Computed values

## Bi₃SbS₂Te₄(010) surface (Cm, #8), 8.4 Å thick film
LDA results
average nearest-neighbor distance: 2.707 angstrom
extent of the slab's atomic coordinates along the surface normal: 6.760 angstrom
minimum nearest-neighbour distance: 2.462 angstrom

## Co₄NbTi (F4̄3m, #216), neutral titanium vacancy, supercell size: 24 atoms
PBE results
density of states within about 0.4 eV of the Fermi energy: 1.422 states/eV per atom
spin polarization P close to the Fermi level: -0.92 %
net spin magnetisation per cell: 0.334 Bohr magnetons
maximum local spin moment: 0.051 Bohr magnetons

## Ni₄Pd₂Fe (C2/m, #12)
EAM (force field) results
bulk modulus: 152 GPa

## HfGeSi₂O₈ (C222, #21)
PBE results
remark: doubtful
mh* (harmonic average over directions): 2.910 m_0